First-principles data

At the ωB97X-D3(BJ) level, the transition state of the gas-phase reaction MoH2Cp2 + Si(OCH3)(OSiH3)3 → MoH2(CH3O)Cp + Si(OSiH3)3(cyclo[CHCHCHCHCH]) (singlet path; second reactant: a molecular model of a methoxy group; surface modeled: silica) shows a distance between the Mo and C atoms of the bond being broken of 2.16 Å, a Mayer bond order (MBO) of the Mo–C bond being broken of 2.02, a distance between the Si and O atoms of the bond being broken of 1.70 Å, a Mayer bond order (MBO) of the Si–O bond being broken of 0.86, a d(Mo–O) of the forming bond of 2.24 Å and a Mayer bond index for the forming Mo-O bond of 0.21.